r2SCAN meta-GGA gives the (101) surface of orthorhombic TaFeP (Pnma, orthorhombic) (no spin) a work function of 4.05 eV.